First-principles data

Task: estimate the r2SCAN result for a manganese atom occupying a tantalum lattice site in Ta3Ir (No. 223) (1-in-24 replacement).
Answer: density of states within about 0.4 eV of the Fermi level 0.528 states/eV per atom, spin polarisation near the Fermi level 8.58 %, net spin moment of the cell 2.107 μB and largest spin moment on one atom 3.011 μB

Task: estimate the LDA result for a copper atom occupying a palladium lattice site (next to 2 Au and 10 Pd) in Pd7Au (No. 225) (1-in-28 replacement).
Answer: density of states within about 0.4 eV of the Fermi level 1.493 states/eV per atom

Task: estimate the GFN1-xTB (tight binding) result for SnGe13 (P1).
Answer: density of states within about 0.4 eV of the Fermi level 0.071 states/eV per atom

Task: estimate the HSE06 result for a selenium atom occupying a nitrogen lattice site (next to 3 Nb and 3 Ta) in Ta2Nb3CN4 (No. 187) (1-in-16 replacement).
Answer: density of states within about 0.4 eV of the Fermi level 0.207 states/eV per atom

Task: estimate the HSE06 result for LaPd5P (No. 123).
Answer: density of states within about 0.4 eV of the Fermi level 0.310 states/eV per atom

Task: estimate the r2SCAN result for a neutral scandium monovacancy (14-fold site) in Mg5Sc3 (No. 139) (32 atoms/cell).
Answer: density of states within about 0.4 eV of the Fermi level 0.787 states/eV per atom

Q: What does PBEsol give for Y2BiO2 (No. 139)?
A: The density of states within about 0.4 eV of the Fermi level is 0.137 states/eV per atom.

Q: What does r²SCAN+SOC give for neutral antisite rhodium on the palladium sublattice (next to 10 Pd and 2 Rh) in RhPd8 (No. 139) (27 atoms/cell)?
A: The density of states within about 0.4 eV of the Fermi level is 1.723 states/eV per atom.

Task: estimate the PBEsol result for Ir3Al4 (C2/m).
Answer: density of states within about 0.4 eV of the Fermi level 0.388 states/eV per atom

Q: What does r2SCAN give for Fe5CoAl6 (Cmmm)?
A: The density of states within about 0.4 eV of the Fermi level is 0.546 states/eV per atom, the spin polarisation near the Fermi level is -25.49 % and the largest spin moment on one atom is 2.300 μB.

Task: estimate the HSEsol result for a zinc atom occupying an aluminum lattice site (site 1 of 3) in AgAl (No. 156) (3.7% Zn doping).
Answer: density of states within about 0.4 eV of the Fermi level 0.251 states/eV per atom

Task: estimate the MS1 result for neutral nitrogen in an interstitial position in PdIn2 (No. 140) (24 atoms/cell).
Answer: density of states within about 0.4 eV of the Fermi level 0.387 states/eV per atom

Q: What does HSE03 give for Ba2IrO6 (No. 225)?
A: The density of states within about 0.4 eV of the Fermi level is 0.566 states/eV per atom.

Task: estimate the PBEsol result for neutral hydrogen in an interstitial position in LaRhZn11 (No. 2) (26 atoms/cell).
Answer: density of states within about 0.4 eV of the Fermi level 0.337 states/eV per atom

Q: What does r2SCAN give for Hf3Rh3Ni2B (No. 189)?
A: The density of states within about 0.4 eV of the Fermi level is 0.411 states/eV per atom.

Q: What does HSE06 give for a palladium atom occupying a cobalt lattice site in MgCo2P2 (No. 139) (1-in-10 replacement)?
A: The density of states within about 0.4 eV of the Fermi level is 0.368 states/eV per atom.